[r2SCAN+rVV10] VS3 in P21/m, T/K = 600: median mean free path of heat carriers = 14 nm, median group velocity of heat-carrying phonons = 3.2 km/s, median phonon lifetime (heat-carrying modes) = 3.9 ps
[r2SCAN+U] YCr(BO3)2 in R-3, T/K = 600: median mean free path of heat carriers = 25 nm, median group velocity of heat-carrying phonons = 4.3 km/s, median phonon lifetime (heat-carrying modes) = 5.1 ps
[r²SCAN] Ga4Al2O9 in P-3c1, T/K = 300: median mean free path of heat carriers = 89 nm, median group velocity of heat-carrying phonons = 4.6 km/s, median phonon lifetime (heat-carrying modes) = 17 ps
[r²SCAN] Ga2Ti7O6 in C2/m, at 300 K: median mean free path of heat carriers = 42 nm, median group velocity of heat-carrying phonons = 3.5 km/s, median phonon lifetime (heat-carrying modes) = 11 ps
[r²SCAN] Y(CN2)F in P21/m, T/K = 300: median mean free path of heat carriers = 24 nm, median group velocity of heat-carrying phonons = 3.3 km/s, median phonon lifetime (heat-carrying modes) = 6.6 ps
[r2SCAN+rVV10] Mg2SiSe4 in I-42m, T/K = 300: median mean free path of heat carriers = 45 nm, median group velocity of heat-carrying phonons = 2.0 km/s, median phonon lifetime (heat-carrying modes) = 22 ps
[r²SCAN] La3BeCrS7 in P63, at 600 K: median mean free path of heat carriers = 20 nm, median group velocity of heat-carrying phonons = 2.3 km/s, median phonon lifetime (heat-carrying modes) = 7.9 ps
[r²SCAN] Cu2BeSiSe4 in I-42m, T/K = 600: median mean free path of heat carriers = 48 nm, median group velocity of heat-carrying phonons = 2.5 km/s, median phonon lifetime (heat-carrying modes) = 17 ps
[r²SCAN] BiAlCrO6 in P42nm, T/K = 600: median mean free path of heat carriers = 17 nm, median group velocity of heat-carrying phonons = 3.2 km/s, median phonon lifetime (heat-carrying modes) = 4.7 ps
[r²SCAN] La3AlVS7 in P63, T/K = 600: median mean free path of heat carriers = 23 nm, median group velocity of heat-carrying phonons = 2.4 km/s, median phonon lifetime (heat-carrying modes) = 6.7 ps
[r2SCAN+U] MgCoTeO6 in P-31c, T/K = 600: median mean free path of heat carriers = 13 nm, median group velocity of heat-carrying phonons = 3.5 km/s, median phonon lifetime (heat-carrying modes) = 3.2 ps
[r²SCAN] YMoN3 in Pmc21, T/K = 600: median mean free path of heat carriers = 10 nm, median group velocity of heat-carrying phonons = 3.3 km/s, median phonon lifetime (heat-carrying modes) = 3.0 ps
[r2SCAN+rVV10] HfGeS3 in Pnma, T/K = 600: median mean free path of heat carriers = 9.5 nm, median group velocity of heat-carrying phonons = 1.8 km/s, median phonon lifetime (heat-carrying modes) = 4.4 ps
[r2SCAN+rVV10] CsGdCdSe3 in Cmcm, T/K = 300: median mean free path of heat carriers = 13 nm, median group velocity of heat-carrying phonons = 1.4 km/s, median phonon lifetime (heat-carrying modes) = 10 ps
[r²SCAN] SrCaLaBiO6 in Pc, T/K = 300: median mean free path of heat carriers = 41 nm, median group velocity of heat-carrying phonons = 2.8 km/s, median phonon lifetime (heat-carrying modes) = 12 ps
[r2SCAN+rVV10] K2SnAs2S6 in P-3, T/K = 300: median mean free path of heat carriers = 15 nm, median group velocity of heat-carrying phonons = 2.1 km/s, median phonon lifetime (heat-carrying modes) = 5.5 ps